| Crystal | System | Theory | Remark | Result |
|---|---|---|---|---|
| amorphous HfO2 with 6.7×10¹⁴ OH/cm² | reaction [C6H6N]* + ZnEt2 → Et* + [C6H6N]ZnEt (ZnEt2 = diethylzinc) at a full inhibitor layer of aniline (bound by aniline + OH* → C6H6N* + H2O; 4.2 per nm²), less one molecule per cell,, 1.19 nm² cell, gas at 10 Pa | transition-state theory on r2SCAN+rVV10 | not checked against measurements; no saddle was found; one patch of a glass that a learned potential made; the products lie above the transition state; with estimated vibrations | log10(r_net / s⁻¹) per site at 150 °C, competing reactions neglected -10.4; log10(r_net / s⁻¹) per site at 250 °C, competing reactions neglected -7.7; log10(r_net / s⁻¹) per site at 350 °C, competing reactions neglected -5.8 |
| model SiOCH: methylated a-SiO2, 2.8 Si-CH3 nm⁻², 1.4 OH nm⁻² | reaction O-H* + Ni(dmap)2 → O-Ni(dmap)* + Hdmap (Ni(dmap)2 = bis(1-dimethylamino-2-propoxo)nickel), 1.45 nm² cell, gas at 10 Pa | transition-state theory on rev-vdW-DF2//r2SCAN+rVV10 | this method missed its lab check on sticking probabilities; a lower path may exist; a spin crossing wasn't calculated; its electronic state is in doubt; one patch of a glass that a learned potential made; the slab may have a lower form | Arrhenius activation energy of the reaction from the adsorbed state at 250 °C 0.80 eV; log10 of the first-order rate constant for reaction of the adsorbed species, in s⁻¹, at 250 °C 6.3; log10 of the rate constant of the reverse reaction in s⁻¹ at 250 °C 12.9; log10 of the fraction of impinging molecules that react at 250 °C -3.5 |